Calculated properties

[r2SCAN+rVV10] bare Ru(0001) slab, reaction Ru(EtCp)2 → C14H17Ru* + H* (by C-H scission; Ru(EtCp)2 = bis(ethylcyclopentadienyl)ruthenium) at a full inhibitor layer of FC6H4NH2 (bound by FC6H4NH2 → C6H5NF* + ½ H2; 2.5 per nm²), 1.57 nm² surface unit cell: qB(reacting C, TS) from Bader charge analysis = -0.18 e, qB(reacting H, TS) from Bader charge analysis = -0.07 e
[r2SCAN+rVV10] bare Cu(111) slab, reaction Mn(iPr-amd)2 → C16H33MnN4* + H* (by C-H scission; Mn(iPr-amd)2 = bis(N,N'-diisopropylacetamidinato)manganese), 1.48 nm² surface unit cell (remark: crowded by its periodic images): qB(reacting C, TS) from Bader charge analysis = 0.55 e, qB(reacting H, TS) from Bader charge analysis = -0.23 e
[r2SCAN+rVV10] bare W(110) slab, reaction Zr(NMe2)4 → C8H23N4Zr* + H* (by C-H scission; Zr(NMe2)4 = tetrakis(dimethylamido)zirconium) at a full inhibitor layer of aniline (bound by aniline → C6H6N* + ½ H2; 2.7 per nm²), less one molecule per cell,, 1.48 nm² surface unit cell: qB(reacting C, TS) from Bader charge analysis = 0.29 e, qB(reacting H, TS) from Bader charge analysis = -0.24 e